Computed values

Q: What does B3LYP give for tetragonal ordered Mg₀.₂Zn₀.₈S (I-4m2, No. 119)?
A: The calculated smallest valence-to-conduction band gap at the same k-point is 3.665 eV.